Simulation summary

We ran PBE on MgZn7O8 (Pm) (-0.8% uniaxial strain along [010]) and found that its longest Mg bond length in the first coordination shell is 1.995 Å and its average transverse strain is 0.277 %.
When MgAgN (Pnma) (uniaxial strain ∥ [100]: -1.6%) is calculated with PBEsol, the longest Mg bond length in the first coordination shell is 2.245 Å and the average transverse strain is 0.667 %.
We ran PBEsol on MgZr2O5 (Cmcm) and found that its longest Mg bond length in the first coordination shell is 2.252 Å.
We ran LDA on BaMg14Ga (Amm2) (biaxial ε∥ = -1%, (010) plane) and found that its longest Mg bond length in the first coordination shell is 3.417 Å and its εzz (z normal to the (010) plane) is 0.790 %.
When MgW (Cmmm) (biaxial ε∥ = -1%, (010) plane) is calculated with PBEsol, the longest Mg bond length in the first coordination shell is 3.321 Å and the εzz (z normal to the (010) plane) is 0.650 %.
We ran r2SCAN on MgZn2Te3 (Imm2) (+2% biaxial strain in the (001) plane) and found that its longest Mg bond length in the first coordination shell is 2.814 Å and its εzz (z normal to the (001) plane) is -2.356 %.
When Mg3Cd3Zn2O8 (Pmm2) (+3% biaxial strain in the (001) plane) is calculated with r2SCAN, the longest Mg bond length in the first coordination shell is 2.402 Å and the εzz (z normal to the (001) plane) is -2.168 %.
When MgPb (Pmma) is calculated with PBEsol, the longest Mg bond length in the first coordination shell is 3.846 Å.
We ran PBE on MgZn5S6 (Cm) (under 6 GPa pressure) and found that its longest Mg bond length in the first coordination shell is 2.387 Å and its ΔV/V0 is -7.373 %.
When Mg4ZrSnO8 (P2/m) (biaxial ε∥ = +3%, (001) plane) is calculated with r2SCAN, the longest Mg bond length in the first coordination shell is 2.389 Å and the εzz (z normal to the (001) plane) is -1.955 %.
We ran r2SCAN on Mg2Zn3O5 (Imm2) (-3% biaxial strain in the (010) plane) and found that its longest Mg bond length in the first coordination shell is 1.957 Å and its εzz (z normal to the (010) plane) is 2.954 %.
When Mg4ZnCdO6 (Pm) (biaxial ε∥ = +0.5%, (001) plane) is calculated with r2SCAN, the longest Mg bond length in the first coordination shell is 2.180 Å and the εzz (z normal to the (001) plane) is -0.263 %.
When MgGeO2 (C2/m) (under 5 GPa pressure) is calculated with rev-vdW-DF2, the longest Mg bond length in the first coordination shell is 2.143 Å and the ΔV/V0 is -6.540 %.
When Mg2CuO3 (Immm) (uniaxial strain ∥ [010]: +1.6%) is calculated with PBE, the longest Mg bond length in the first coordination shell is 2.156 Å and the average transverse strain is -0.509 %.
We ran r2SCAN on alpha-anhydrous magnesium sulfate and found that its longest Mg bond length in the first coordination shell is 2.134 Å.
We ran PBE on MgPd3 (Cmmm) (-2.4% uniaxial strain along [001]) and found that its longest Mg bond length in the first coordination shell is 2.877 Å and its average transverse strain is 0.913 %.